Within r2SCAN+rVV10, a free-standing (111) film of 5 cation layers cut from polar orthorhombic (Pca21) HfO2 (polar axis c, with 1 × (F⁻ added on the positive face and O replaced by F on the negative face) per 45 Å² cell) (remark: not checked against measurements) is found to have a mean Bader charge of the cations in cation layer 1 from the face the polarization points toward of 2.65 e, a mean Bader charge of the cations in cation layer 2 from the face the polarization points toward of 2.66 e, a mean Bader charge of the cations in cation layer 3 from the face the polarization points toward of 2.66 e, a mean Bader charge of the cations in cation layer 4 from the face the polarization points toward of 2.67 e and a mean Bader charge of the cations in cation layer 5 from the face the polarization points toward of 2.65 e.

a free-standing (110) film of 8 cation layers cut from monoclinic (P21/c) Hf0.5Zr0.5O2 (Hf and Zr in alternate planes, in-plane lattice relaxed, with areas as cut, bare) was studied in r2SCAN+rVV10 (remark: not checked against measurements), where its average Bader charge per cation in cation layer 1 from each surface, both sides averaged equals 2.59 e, its average Bader charge per cation in cation layer 2 from each surface, both sides averaged equals 2.64 e, its average Bader charge per cation in cation layer 3 from each surface, both sides averaged equals 2.66 e and its average Bader charge per cation in cation layer 4 from each surface, both sides averaged equals 2.66 e.

a substrate-free (001) film of beta-Ga2O3 (C2/m) made up of 6 cationic layers (indexed on a 12.2 × 3.0 × 5.8 Å cell, at -2% biaxial strain, bare) was studied in r2SCAN+rVV10 (remark: not checked against measurements), where its average Bader charge per cation in cation layer 1 from each surface, both sides averaged equals 1.89 e, its average Bader charge per cation in cation layer 2 from each surface, both sides averaged equals 1.95 e and its average Bader charge per cation in cation layer 3 from each surface, both sides averaged equals 1.96 e.

a free-standing α-PbO2-type (Pbcn) GeO2(001) slab with 6 cation layers (indexed on a 4.3 × 5.3 × 4.8 Å cell, bare) was studied in r2SCAN+rVV10 (remark: not checked against measurements), where its average Bader charge per cation in cation layer 1 from each surface, both sides averaged equals 2.44 e, its average Bader charge per cation in cation layer 2 from each surface, both sides averaged equals 2.58 e and its average Bader charge per cation in cation layer 3 from each surface, both sides averaged equals 2.59 e.